DFT results

Q: What does DFT (r2SCAN) give for a substitutional cobalt impurity at the nickel site in Ni4 Pd4 Pt1 (I4/mmm, no. 139) (1/12 substitution)?
A: The density of states N(E) averaged over approximately E_F ± 0.4 eV is 0.965 states/eV per atom, the spin polarisation in the vicinity of the Fermi level is -69.66 %, the total spin moment per cell is 17.5 μB and the largest on-site spin moment is 2.283 μB.

Q: What does rev-vdW-DF2 give for VReMoO8 (P3m1)?
A: The density of states N(E) averaged over approximately E_F ± 0.4 eV is 0.311 states/eV per atom, the spin polarisation in the vicinity of the Fermi level is 61.86 %, the largest on-site spin moment is 1.438 μB and the mixing energy relative to VMo₂O₈ and VRe₂O₈ in the P3̄m1 structure is -8.127 meV atom⁻¹.

Task: estimate the r2SCAN+SOC result for neutral antimony on the bismuth site in As2 Bi1 Sb1 (Pm, no. 6) (supercell of 32 atoms).
Answer: density of states N(E) averaged over approximately E_F ± 0.4 eV 0.146 states/eV per atom

Task: estimate the DFT (r2SCAN) result for HfTi2Rh4In (C2/m).
Answer: density of states N(E) averaged over approximately E_F ± 0.4 eV 0.806 states/eV per atom

Q: What does r2SCAN+SOC give for neutral nitrogen on the carbon site in C2 N2 Ta1 Zr3 (R3̄m, no. 166) (supercell of 32 atoms)?
A: The density of states N(E) averaged over approximately E_F ± 0.4 eV is 0.290 states/eV per atom.

Task: estimate the optPBE-vdW result for Al3 Ta1 Ti2 (Cmmm, no. 65).
Answer: density of states N(E) averaged over approximately E_F ± 0.4 eV 0.682 states/eV per atom

Q: What does optPBE-vdW give for a neutral Ir vacancy (site 1 of 2) in RuIrPd (P3m1) (54-atom cell)?
A: The density of states N(E) averaged over approximately E_F ± 0.4 eV is 1.113 states/eV per atom.

Q: What does DFT (r2SCAN) give for a substitutional lutetium impurity at the scandium site (site 1 of 3) in S5 Sc5 Si1 (C2/m, no. 12) (1/20 substitution)?
A: The density of states N(E) averaged over approximately E_F ± 0.4 eV is 0.219 states/eV per atom.

Task: estimate the optB88-vdW result for a neutral vacant magnesium site in Mg1 Pt6 Sn1 (P4/mmm, no. 123) (supercell of 32 atoms).
Answer: density of states N(E) averaged over approximately E_F ± 0.4 eV 0.681 states/eV per atom

Task: estimate the DFT (r2SCAN) result for C4 Ti2 V1 W1 (C2/m, no. 12).
Answer: density of states N(E) averaged over approximately E_F ± 0.4 eV 0.364 states/eV per atom

Q: What does DFT (PBEsol) give for a neutral vacant niobium site in N3 Nb1 Ta5 (R3, no. 146) (supercell of 36 atoms)?
A: The density of states N(E) averaged over approximately E_F ± 0.4 eV is 0.385 states/eV per atom.

Q: What does MS1 give for neutral titanium on the magnesium site in Cu4 Mg1 Ti1 (P4/mmm, no. 123) (supercell of 24 atoms)?
A: The density of states N(E) averaged over approximately E_F ± 0.4 eV is 0.476 states/eV per atom, the spin polarisation in the vicinity of the Fermi level is 11.77 % and the largest on-site spin moment is 0.451 μB.